Calculated properties

Compound	Symmetry	System	Method	Remark	Relative total energy (Pm-3m phase taken as zero) [meV atom⁻¹]
YAlO3	R-3c	-	AM05	doubtful: it includes the strain energy of another functional's geometry	-103.9
rhombohedral BiAlO3	R3c	started as R3c	PBEsol	-	-58.62
cubic BaTiO3	Pm-3m	started as Pmmm	PW91	-	0.00
T1-phase sodium niobate	-	-	MACE-MPA-0 (machine-learned potential)	-	-18.51